DFT results

Crystal; Case; Method; Remark; Transition-state energy relative to that on the clean surface, both referenced to the gas phase [eV]
the reaction CH3OH* → CH3* + OH* on Ru(10-15) precovered with 1.2 dmbd per nm²; 1.69 nm² cell, dmbd: 2,3-dimethylbutadiene; r2SCAN+rVV10//rev-vdW-DF2; "the same calculation in rev-vdW-DF2 missed its lab check on clean surfaces' barriers; the clean surface was searched harder than the layer; the clean surface's cell may differ in width"; 0.20
the reaction HCOOH* → HCO* + OH* on Mo(110) precovered with 1.7 (CH3)3CN per nm²; 1.75 nm² cell; RPBE//rev-vdW-DF2; the clean surface's cell may differ in width; 0.11
reaction Rh(EtCp)(CO)2* + H* → Rh(CO)2* + EtCpH* on Rh(111) precovered with 10.2 H per nm²; 1.57 nm² cell, EtCpH: 1-ethylcyclopentadiene; rev-vdW-DF2; "this method missed its lab check on clean surfaces' barriers; the barrier may be too high, as the path starts above the reactants' lowest state; the clean surface's value is doubtful; the clean surface's cell may differ in width"; 1.09
HCOOH(ads) → HCOO(ads) + H(ads) on Ir(111) with 1.9 nm⁻² of preadsorbed hexafluoroacetylacetonate; 1.61 nm² cell, hfac: hexafluoroacetylacetonate; optB88-vdW//rev-vdW-DF2; "the same calculation in rev-vdW-DF2 missed its lab check on clean surfaces' barriers; the clean surface's cell may differ in width"; 0.00
MoOCl₄* dissociation into MoCl₄* and O* on Si-terminated Mo₃Si(110) with 14.8 preadsorbed H atoms per nm²; surface cell area 1.35 nm²; rev-vdW-DF2; "this method missed its lab check on clean surfaces' barriers; the saddle has no imaginary mode on a rigid slab; the layer rearranges into a higher form than its reference, and a lower one may exist; the saddle is mainly another motion than the bond's breaking"; 0.74
transfer of one iodine atom from SiH₂I₂* to the surface, leaving SiH₂I*, on Co/Si-terminated CoSi(100) at an initial coverage of 20.5 Co* per nm²; surface cell area 1.17 nm²; optB88-vdW//rev-vdW-DF2; "the same calculation in rev-vdW-DF2 missed its lab check on clean surfaces' barriers; it binds differently on the clean surface; further bonds break past the saddle"; 0.93
MoCl₅(ads) → MoCl₄(ads) + Cl(ads) on Si-terminated tetragonal MoSi₂(112), CH₃-precovered at 6.5 nm⁻²; surface cell area 1.24 nm²; rev-vdW-DF2; "this method missed its lab check on clean surfaces' barriers; the layer has a lower arrangement that the search missed; the surface itself rearranges; may include a further rebuilding of the surface; it binds differently on the clean surface"; 2.71